DFT results

[PBEsol ΔSCF on r2SCAN+rVV10 geometries] a-SiO2 with OH coverage of 4.1 nm⁻², Cl atom (in Cl3Nb; bonded to Nb; accepting an H bond from O; Cl-Nb 2.37 Å) of the adsorbed product of the step O-H* + O-NbCl4* → (O)2NbCl3* + HCl (earlier: NbCl5 binds at O-H and loses Cl as HCl), surface coverage 0.69 nm⁻² (remark: not checked against measurements; one small patch, and a learned potential made the glass; the surface is metastable, as it has a lower form; the product may have lower forms): core-level Cl 2p3/2 binding-energy shift relative to Cl bonded to Nb in gaseous NbCl5, a mean over 5 such atoms = -1.13 eV
[PBEsol ΔSCF on r2SCAN+rVV10 geometries] adsorbate-free Ge(100) with buckled Ge-Ge dimers in a p(2×2) arrangement, C atom (in CH3Al; bonded to 3 H and Al) of the adsorbed product of the step AlMe2* → AlMe* + Me* (earlier: AlMe3 monomer dissociates at its bond to Me), surface coverage 0.78 nm⁻² (remark: its lab check passed, but had no case like this; the product may have lower forms): E_B(C 1s) (adsorbate-free surface E_vac = 0, calibrated to one experimental line) = 288.26 eV
[r2SCAN+rVV10] OH-terminated α-Al2O3(0001) with 15.3 bridging OH nm⁻², gain peak (mostly the wag of CH2 bonded to two C) in the infrared difference spectrum (after less before, reacting groups only, field normal to the surface, 20 cm-1 line width) of the step O-H* + Ru(EtCp)2 → O-Ru(EtCp)* + EtCpH, lateral cell size 1.4 nm² (remark: such values missed their lab check in r2SCAN+rVV10; the product may have lower forms): harmonic frequency = 1329 cm-1
[rev-vdW-DF2] SiH2I on Ni/Si-terminated NiSi(111) with 5.2 preadsorbed I atoms/nm², simulation cell of 1.16 nm² in the surface plane (remark: this method missed its lab check on clean surfaces; an adsorbed state may be short-lived): reaction energy to form it from the gases SiH4, HI and H2 = -0.80 eV, change in adsorbate binding energy from the clean surface (positive = weakened, negative = strengthened) = 1.03 eV
[PBE0-D3(BJ) on r2SCAN+rVV10 geometries] amorphous-phase SnO2, one Ne atom (remark: not checked against measurements; a learned potential made the glass): median permeation barrier over 5 cells (highest point on the lowest-barrier path through the glass, relative to the free gas) = 2.82 eV, median percolation barrier for diffusion through 5 glass cells, each measured from its deepest site = 2.23 eV
[RPBE at r2SCAN's lattice] 4H-SiC, complex formed by a carbon antisite on the silicon site and phosphorus incorporated on the silicon sublattice, 4H structure, charge state -1, defect point group C1 (remark: further local modes may be missing): minimum P-C bond distance at the defect site = 1.714 angstrom, mean separation of the defect's carbon atom from 3 neighbouring carbon atoms = 1.591 angstrom
[optB86b-vdW on r2SCAN geometries] W2C (tungsten carbide) [#162], rhodium hopping between interstitial positions (remark: not checked against measurements): barrier to migration parallel to the (001) plane = 1.49 eV, 3D migration barrier = 2.63 eV, solution energy at the highest saddle point, relative to bulk Rh = 5.31 eV
[hybrid DFT (HSE06)] MgO [Fm-3m], Ga on Mg's site next to Ga on Mg's site, in its lowest form at each charge (remark: not checked against measurements): lowest principal value of the force dipole tensor at defect charge q = 0 (positive when it dilates the crystal) = 11.1 eV, median of the three elastic dipole tensor eigenvalues for the defect with charge 0 (positive when the crystal tends to expand) = 13.1 eV, P_1 in the 0 charge state (elastic dipole principal values ordered P_1 ≥ P_2 ≥ P_3, positive for dilatation of the crystal) = 14.7 eV
[HSE06 + one-dimensional multiphonon theory] beta-Ga2O3, phosphorus incorporated on the oxygen sublattice, O sublattice position coordinated by 3 Ga atoms, mean separation 1.91 Å, total spin magnetization 1 μB (charge state +2), 0 μB (charge state +1), metastable state of the +1 defect (remark: one charge is never the lowest (negative U); other routes probably dominate; such values missed their lab check badly, and real capture can be far faster): σ_n (direct multiphonon, 300 K, q = +2) = 1.2e-16 cm², σ_n (direct multiphonon, 150 K, q = +2) = 7e-17 cm², σ_n (direct multiphonon, 450 K, q = +2) = 2.2e-16 cm², electron capture coefficient C_n at 300 K by direct multiphonon capture, initial charge state +2 = 2.7e-09 cm³/s, apparent activation energy for thermally activated electron capture, from σ_n(T) near 300 K, capture at charge +2 = 0.03 eV
[PBEsol on HSE06 geometries] GaP (gallium phosphide), complex formed by silicon incorporated on the gallium sublattice and a gallium monovacancy, charge 0, spin 1, about Cs symmetry, nucleus: P with 3 Ga at 2.33 to 2.35 Å, 3.59 Å from the atom with the most spin (remark: the isotropic part lacks core polarization; in a test radical the isotropic part was over 25% off the all-electron value): ³¹P isotropic hyperfine interaction a_iso = 138 MHz, ³¹P dipolar HFC A_dip (A∥ = A_iso + 2A_dip) = 20.4 MHz
[LAK on r2SCAN geometries] amorphous 1:2:1 indium-gallium-zinc oxide, O atom (bonded to 2 Ga and 1 Zn; 2.65 Å from the defect) at an O vacancy (charge +2; the missing O was bonded to 1 In and 2 Ga; nearest metals Ga at 2.0 Å, In at 2.4 Å, Ga at 3.0 Å, Ga at 3.1 Å and Ga at 3.2 Å) (remark: such values missed their lab check; a learned potential made the glass): ¹⁷O quadrupolar coupling constant C_Q = 4.70 MHz
[HSE06 ΔSCF on r2SCAN+rVV10 geometries] clean β-Si3N4(0001) slab, C atom (bonded to 3 H and Si; one of 3 alike) of intact adsorbed SiHMe3, surface coverage 0.67 nm⁻² (remark: its lab check passed, but had no case like this; the surface is metastable, as it has a lower form; at best metastable, as a reacted form is lower): E_B(C 1s) (adsorbate-free surface E_vac = 0, calibrated to one experimental line) = 290.13 eV
[hybrid DFT (HSE06)] monoclinic HfO2, complex formed by scandium incorporated on the hafnium sublattice and an oxygen monovacancy, charge +2, spin 1/2, on the O site with 3 Hf at a mean 2.08 Å, about C1 symmetry, nucleus: Hf with 7 O at 2.04 to 2.31 Å, 2.31 Å from the atom with the most spin (remark: the isotropic part lacks core polarization): Hf-177 isotropic HFCC = -15.4 MHz, ¹⁷⁷Hf anisotropic hyperfine parameter b (A∥ = a + 2b) = -0.47 MHz
[HSE06 on r2SCAN+rVV10 geometries] polar orthorhombic (Pca21) ZrO2 with Y on 12.5% of the cation sites and W on 6.25% of the cation sites, stress-free, one quasi-random Zr26Y4W2O64 cell (remark: not checked against measurements): computed E_gap (counting any defect levels) = 3.84 eV
[transition-state theory with Eckart tunneling on r2SCAN-D4//ωB97X-D3(BJ)] protolytic elimination of HF from Ru(OH)F4 + H2O to form Ru(OH)2F3 in the gas phase (remark: the same calculation in ωB97M-V missed its lab check on rates; needs a change of spin, so may be far slower; overstated, as the saddle lies below the reactants): lg(k/cm³ molecule⁻¹ s⁻¹) for reaction on the quartet spin surface at 100 °C and p → ∞ = -10.7, lg(k/cm³ molecule⁻¹ s⁻¹) for reaction on the quartet spin surface at 200 °C and p → ∞ = -10.6, lg(k/cm³ molecule⁻¹ s⁻¹) for reaction on the quartet spin surface at 300 °C and p → ∞ = -10.6, lg(k/cm³ molecule⁻¹ s⁻¹) for reaction on the quartet spin surface at 400 °C and p → ∞ = -10.6
[ωB97X-D3(BJ)] the gas-phase protolysis TaI5 + (CH3)2NNH2 → Ta(CH3N(CH3)NH)I4 + HI: newly formed Ta–N bond distance in product 1 = 1.92 angstrom, Mayer bond order of the new Ta-N bond in the first product = 1.73, q_Hirshfeld(Ta) in product 1 = 0.44 e, d(H–I) of the new bond in the second product = 1.61 angstrom, Mayer's bond order for the new hydrogen-iodine bond in the second-listed product = 0.99